DFT results

| crystal | space group | system | theory | remark | result |
|---|---|---|---|---|---|
| alpha-quartz SiO2 | P3221 | complex of a germanium atom occupying a silicon lattice site and a phosphorus atom occupying a silicon lattice site (Ge_Si–P_Si), charge 0, spin 1/2, about C1 symmetry, nucleus: O with 1 Si at 1.60 Å and 1 Ge at 1.78 Å, 1.78 Å from the atom with the most spin, the higher in isotropic coupling's size of 2 such | PBEsol on HSE06 geometries | this charge is never the stable one | isotropic hyperfine parameter a for ¹⁷O -84.9 MHz; ¹⁷O axial hyperfine parameter b with A∥ = a + 2b -5.90 MHz; eQV_zz/h at the ¹⁷O nucleus -6.07 MHz; local spin population from Voronoi analysis 0.043 electrons |
| dissociative attachment of a free electron to GeOBr (gas phase, products GeO⁻ and Br) | - | - | CCSD(T)//ωB97X-D3(BJ) | not checked against measurements | thermochemical reaction threshold ΔE(0 K) 0.54 eV |
| reaction ZrF(OH)3(g) → ZrF(OH)2(g) + OH(g) | - | - | PBE0-D3(BJ)//ωB97X-D3(BJ) | not checked against measurements | ΔE_diss(0 K) 5.28 eV |
| ZnSe | F-43m | (111) coherent twin boundary, rotational twin | PBEsol on r2SCAN geometries | not checked against measurements | fault energy per unit area 9.5 mJ/m² |